First-principles data

sodium platinum aluminum oxide NaPtAlO$_4$ [Imma]
functional: HSE06
computed E$_g$: 3.7 eV

CaMg [Pm-3m]
functional: r²SCAN+rVV10
magnetic moment per atom: 0.0 Bohr magnetons per atom